First-principles data

crystal & space group & case & method & result & experimental value \\
\hline
ordered Ge$_{0.5}$Si$_{0.5}$P & Cm, #8 & - & MACE-MPA-0+D3(BJ) (machine-learned potential) & incompressibility 44 GPa & - \\
InGaSSe & R3m & sheet, 2 layers & PET-MAD-S 1.6+D3(BJ) (machine-learned potential) & cleavage energy 0.3 J m⁻² & - \\
TiTaSiGe & Pmm2, #25 & neutral Ti-on-Ta antisite defect, relative to the pure elements, supercell of 32 atoms & DFT-PBEsol & E$_f$ -0.6 eV & - \\
Nb$_2$O$_5$(010) surface & Pmmn, #59 & 19.3 Å thin film & LAK & E$_{vac}$ − E$_{VBM}$ 6.1 eV & Nb2O5 (phase not stated): ionisation energy 7.79 eV \\